Computed values

compound & symmetry & method & cell volume per atom [Å³ per atom] \\
\hline
HgSbAs & P3m1, trigonal & optB86b-vdW & 26.5 \\